Zr6Sn2Ge (space group #189) by DFT-PBEsol => formation energy -0.66 eV/atom
MgSnF6 (space group #148) by DFT-PBEsol => formation energy -2.91 eV/atom